Computed values

[DFT (r2SCAN)] Cu (copper) [Fm-3m], self-supporting film (orientation (111), thickness 4.95 nm), thickness of 24 atomic planes (remark: not checked against measurements): formation energy per atom relative to the parent bulk crystal at 0 K = 0.044 eV per atom, (E − E_bulk)/A at 0 K (A the nominal surface area) = 1.54 J/m^2
[ωB97M-V//ωB97X-D3(BJ)] gaseous RhCl3⁻, quartet, anion of: rhodium trichloride (remark: a ground state's spin is unsure): doublet–quartet electronic energy gap (ED − EQ) = 0.05 eV
[ωB97M-V/SMD//B3LYP-D4] the aqueous cleavage of the Si-O bond of Si(CH3)3-OSiH3 (a cluster model of a low-k organosilicate) by F⁻, 3 further explicit waters, etchant at 1 mol/L, associative path (remark: this method missed its lab check; the change with temperature is unreliable): effective activation Gibbs energy at 80 °C (maximum rise above the lowest preceding minimum, reactants included) = 97.0 kJ/mol, log10 of the Eyring rate constant per bond (s⁻¹) at 80 °C and 1 M etchant = -1.5
[LAK on r2SCAN geometries] amorphous indium-zinc oxide (5:1 In:Zn), O atom (bonded to 3 In; 3.50 Å from the defect) at an O vacancy (charge 0; the missing O was bonded to 4 In; nearest metals In at 1.8 Å, In at 2.0 Å, In at 2.8 Å, In at 2.8 Å and In at 3.7 Å) (remark: such values missed their lab check; a learned potential made the glass; the structure isn't a minimum in HSE06; it may ionize in a larger cell; includes a lasting rearrangement of the glass): ¹⁷O quadrupole coupling constant (C_Q) = 3.37 MHz
[DFT (r2SCAN)] monoclinic hafnium oxide [P21/c], substitutional W on the Hf site, total magnetic moment 2 μB for q = -2 and 1 μB for q = -3, metastable configuration at q = -2 (remark: one charge is never the lowest (negative U); the same atoms are lower as another defect; one vibration describes it poorly; from an extrapolated curve; such values missed their lab check): Huang–Rhys factor in charge state -3, starting from the geometry of charge state -2 = 90
[r2SCAN+rVV10] wurtzite Al0.67Sc0.33N(0001) film sandwiched between two Al(111) electrodes under short-circuit boundary conditions, 8 cation planes thick, ordered alloy with zigzag chains of the rarer cation, fcc Al strained to fit the film, abrupt single-domain model, with 1/3 N added for each outermost cation at its top interface, polarized toward the top interface, at the interface that the polarization points toward (remark: not checked against measurements; an electrode reconstructed): d(outermost film cations–first electrode plane) = 2.79 Å, Δz_buckling (first electrode layer) = 0.35 Å, electrode Bader charge (half nearest the interface) = 5.26 e/nm², average Bader charge of the film's outermost N atoms = -2.28 e, maximum protrusion of film nitrogen beyond the film's outermost cations = 1.87 Å
[ωB97M-V/SMD//B3LYP-D4] first intermediate in the cleavage of the Si–O bond of the SiO2 cluster model Si(OSiH3)2F-OSiH3 by H2SO4 in aqueous solution, 3 further explicit waters, etchant at 1 mol/L, its parts already together, associative path; at this point: adduct: WBI of the Si–O bond to the leaving group = 0.69, q_IAO(central Si) = 1.90 e, leaving-oxygen IAO charge = -1.00 e
[optB88-vdW//r2SCAN+rVV10] N-MoOF3* on amorphous Si3N4 (4.3 NH2 nm⁻², 4.3 NH nm⁻²) formed from MoOF4 and N-H* by HF elimination, reaction MoOF3* + H2 → MoHOF2* + HF, slab cell with a surface area of 1.16 nm² (remark: not checked against measurements; its edge-sharing tetrahedra may be unusually reactive; one patch of a glass that a learned potential made; the slab has a lower form): reaction energy from the separated reactants to the adsorbed products = 0.75 eV, reaction energy from the separated reactants to the separated products = 1.25 eV, energy required to desorb the gaseous product = 0.50 eV